Simulation summary

orthorhombic Pb$_{2}$CGe (Fmm2) by SevenNet-0 (machine-learned potential) → lowest q = 0 optical phonon frequency ν$_{opt}$ (minus sign if imaginary) 34.81 cm^-1
rhombohedral Bi$_{2}$S$_{3}$ (R-3c) by DFT (PBEsol) → lowest q = 0 optical phonon frequency ν$_{opt}$ (minus sign if imaginary) 45.06 cm^-1, mean electronic dielectric constant ε$_{∞}$ 13.73, orientationally averaged refractive index in the long-wavelength limit 3.705 [measured: Bi2S3 (orthorhombic, Pnma): electronic permittivity 10.9]
trigonal HfPtSe$_{3}$Te (P3m1), (0001) in-plane biaxial strain of +0.75% by rVV10 → lowest q = 0 optical phonon frequency ν$_{opt}$ (minus sign if imaginary) 23.11 cm^-1
rhombohedral SrPtCuZn (R3m), under uniaxial strain of +1.6% in the [1-100] direction by DFT (r2SCAN) → lowest q = 0 optical phonon frequency ν$_{opt}$ (minus sign if imaginary) 66.29 cm^-1
BaSrAgBi (F-43m) by PET-OMAD-S (machine-learned potential) → lowest q = 0 optical phonon frequency ν$_{opt}$ (minus sign if imaginary) 50.35 cm^-1
orthorhombic Pb$_{8}$SSe$_{6}$Te (Cmmm) by DFT (PBEsol) → lowest q = 0 optical phonon frequency ν$_{opt}$ (minus sign if imaginary) 26.98 cm^-1, mean κ$_{lat}$ (T = 300 K) 1.519 W/m-K, average κ$_{L}$ at 300 K (isotopically pure) 1.523 W/m-K
orthorhombic Ni$_{2}$PdS$_{4}$ (Cmmm), P = 3 GPa by PET-MAD-S 1.6 (machine-learned potential) → lowest q = 0 optical phonon frequency ν$_{opt}$ (minus sign if imaginary) 102.7 cm^-1
tetragonal YIn$_{2}$GaN$_{4}$ (P-42m), keeping the YScIn$_{2}$N$_{4}$ lattice by DFT (PBEsol) → lowest q = 0 optical phonon frequency ν$_{opt}$ (minus sign if imaginary) 118.5 cm^-1
orthorhombic Ga$_{3}$AlNAs$_{3}$ (Pmm2) by DFT (r2SCAN) → lowest q = 0 optical phonon frequency ν$_{opt}$ (minus sign if imaginary) 68.44 cm^-1
ZrV4Hf (F-43m) by hybrid DFT (HSE06) → lowest q = 0 optical phonon frequency ν$_{opt}$ (minus sign if imaginary) -138.1 cm^-1
rhombohedral PtNi$_{2}$Si$_{4}$ (R-3m), P = 3 GPa by DFT (PBEsol) → lowest q = 0 optical phonon frequency ν$_{opt}$ (minus sign if imaginary) 76.57 cm^-1
HfRh2Ga (I4/mmm) by hybrid DFT (HSE06) → lowest q = 0 optical phonon frequency ν$_{opt}$ (minus sign if imaginary) 139.4 cm^-1
cubic RhPdCuAl (F-43m), P = 6 GPa by SOGGA → lowest q = 0 optical phonon frequency ν$_{opt}$ (minus sign if imaginary) 194.2 cm^-1
tetragonal Ti$_{4}$CuAg (P4/mmm), keeping the Ti$_{4}$AuAg lattice by hybrid DFT (HSE06) → lowest q = 0 optical phonon frequency ν$_{opt}$ (minus sign if imaginary) 88.32 cm^-1
trigonal InPbO$_{3}$ (P-31m) by DFT (PBEsol) → lowest q = 0 optical phonon frequency ν$_{opt}$ (minus sign if imaginary) 32.33 cm^-1
In2Ga3NAs4 (R3m), +3% biaxial strain in the (0001) plane by DFT (PBEsol) → lowest q = 0 optical phonon frequency ν$_{opt}$ (minus sign if imaginary) 35.17 cm^-1